Mo4N4Zr (I4/m, no. 87) by LDA (remark: doubtful: it includes the strain energy of another functional's geometry) => formation energy per atom -0.86 eV/atom
Al2HfZn3 (P4/mmm, no. 123) by MS1 => formation energy per atom -0.10 eV/atom
AuPtSr2 (Amm2, no. 38) by PBEsol => formation energy per atom -0.74 eV/atom
GaGeKS3Se (P1, no. 1) by HSE06 => formation energy per atom -0.80 eV/atom
Lu4P4Pd3Pt (Fmm2, no. 42) by HSE06 => formation energy per atom -1.39 eV/atom
Fe3RuSi4 (Im-3m, no. 229) by r²SCAN => formation energy per atom -0.31 eV/atom
HgRb4Sb2 (R-3m, no. 166) by r²SCAN => formation energy per atom -0.57 eV/atom
Al2GaGe (R3m, no. 160) by LDA => formation energy per atom 0.07 eV/atom
In2Pd3S2 (R-3m, no. 166) by PBEsol => formation energy per atom -0.51 eV/atom
CdMg5S3Se3 (Pmm2, no. 25) by revTPSS (remark: doubtful: it includes the strain energy of another functional's geometry) => formation energy per atom -1.29 eV/atom
In2LaNiSi (Imm2, no. 44) by LDA (remark: doubtful: it includes the strain energy of another functional's geometry) => formation energy per atom -0.39 eV/atom
AgCaGaLa (F-43m, no. 216) by PBEsol => formation energy per atom -0.42 eV/atom
AlNiRuTa (P4mm, no. 99) by AM05 => formation energy per atom -0.44 eV/atom
LiAuP2 (C2/m) by PBEsol => formation energy per atom -0.33 eV/atom
CoAl4As4Se (R3m) by r²SCAN => formation energy per atom -0.55 eV/atom
Hg4MgS4Se (R3m, no. 160) by r²SCAN => formation energy per atom -0.48 eV/atom